{"formula": "Sr2CuCoO6", "sg": "P4/mmm, no. 123", "case": "uniaxially strained by +1% along [100]", "xc": "GGA-PBEsol", "calculated band gap [eV]": 0.0}
{"formula": "MoVTe4", "sg": "P-6m2, no. 187", "case": "ε_biax = +0.75% in the (0001) plane", "xc": "GGA-PBEsol", "calculated band gap [eV]": 0.0}
{"formula": "WCrO6", "sg": "Cmm2, no. 35", "xc": "PBE+U", "calculated band gap [eV]": 1.0}
{"formula": "LaAl3O6", "sg": "R3, no. 146", "case": "in the unit cell of InAl3O6", "xc": "PBE+D3", "calculated band gap [eV]": 4.9}
{"formula": "Fe2PtNi2", "sg": "R-3m, no. 166", "case": "in the unit cell of Fe2CoNi2", "xc": "LDA", "calculated band gap [eV]": 0.0}
{"formula": "monoclinic HfO2", "sg": "P21/c", "experimental value": "band gap = 6.0 eV (monoclinic, approximate)", "xc": "r2SCAN+D3(BJ)-ATM", "calculated band gap [eV]": 4.6}
{"formula": "HfZr3C2N2", "sg": "Cm, no. 8", "xc": "LDA", "calculated band gap [eV]": 0.0}
{"formula": "Sr2PbSnO6", "sg": "Fm-3m, no. 225", "xc": "HSE", "calculated band gap [eV]": 1.4}